Computed values

Task: estimate the GGA-PBEsol result for cubic V-Fe-W compound V4FeW3 (Im-3m).
Answer: polycrystalline transverse sound velocity 3.008 km s⁻¹ and elastic Debye temperature θ_D 420.4 K

Task: estimate the PET-OMat-S (machine-learned potential) result for rhombohedral Sc-Pd-Cu-Ni compound ScPdCu3Ni (R3m).
Answer: polycrystalline transverse sound velocity 2.635 km s⁻¹ and elastic Debye temperature θ_D 368.8 K

Q: What does PET-OMAD-S (machine-learned potential) give for triclinic Cs2ZrBr3Cl3 (P1)?
A: The polycrystalline transverse sound velocity is 1.153 km s⁻¹ and the elastic Debye temperature θ_D is 120.0 K.

Q: What does GGA-PBEsol give for monoclinic sodium lithium magnesium chloride (NaLiMgCl4) (P2/m)?
A: The polycrystalline transverse sound velocity is 2.538 km s⁻¹ and the elastic Debye temperature θ_D is 301.6 K.

Q: What does GGA-PBEsol give for orthorhombic Ga3AlP2Sb2 (Amm2)?
A: The polycrystalline transverse sound velocity is 2.865 km s⁻¹ and the elastic Debye temperature θ_D is 327.7 K.

Task: estimate the HSE result for orthorhombic W2CSi (Pmm2).
Answer: polycrystalline transverse sound velocity 3.029 km s⁻¹ and elastic Debye temperature θ_D 429.2 K

Task: estimate the GGA-PBEsol result for monoclinic In4SiGe3P4 (Cm).
Answer: polycrystalline transverse sound velocity 2.800 km s⁻¹ and elastic Debye temperature θ_D 320.0 K

Task: estimate the PET-MAD-S 1.6 (machine-learned potential) result for monoclinic Fr2CsI3Cl6 (C2/m).
Answer: polycrystalline transverse sound velocity 1.414 km s⁻¹ and elastic Debye temperature θ_D 142.9 K

Task: estimate the PET-MAD-S 1.6 (machine-learned potential) result for LuSc3In4 (I4/mmm).
Answer: polycrystalline transverse sound velocity 2.252 km s⁻¹ and elastic Debye temperature θ_D 261.7 K

Task: estimate the GGA-PBEsol result for orthorhombic K2AuBr2Cl2 (Cmmm).
Answer: polycrystalline transverse sound velocity 1.344 km s⁻¹ and elastic Debye temperature θ_D 142.1 K

Task: estimate the SevenNet-l3i5 (machine-learned potential) result for orthorhombic Y-Zn-Al-Ga compound Y6Zn3Al2Ga (Immm).
Answer: polycrystalline transverse sound velocity 2.042 km s⁻¹ and elastic Debye temperature θ_D 239.6 K

Task: estimate the PET-OMat-S (machine-learned potential) result for tetragonal Ta-V-Pd compound TaV3Pd4 (I4mm).
Answer: polycrystalline transverse sound velocity 1.784 km s⁻¹ and elastic Debye temperature θ_D 244.1 K

Task: estimate the Stillinger-Weber (force field) result for CdZnHg2Se3Te (Cm).
Answer: polycrystalline transverse sound velocity 1.788 km s⁻¹ and elastic Debye temperature θ_D 196.2 K

Task: estimate the SevenNet-l3i5 (machine-learned potential) result for MgCd4ZnO6 (Pm).
Answer: polycrystalline transverse sound velocity 1.977 km s⁻¹ and elastic Debye temperature θ_D 250.4 K

Q: What does SevenNet-l3i5 (machine-learned potential) give for monoclinic AuGaSeS (C2)?
A: The polycrystalline transverse sound velocity is 1.128 km s⁻¹ and the elastic Debye temperature θ_D is 126.9 K.

Task: estimate the MACE-MPA-0 (machine-learned potential) result for SrCaPbSnO6 (Pc).
Answer: polycrystalline transverse sound velocity 3.066 km s⁻¹ and elastic Debye temperature θ_D 422.3 K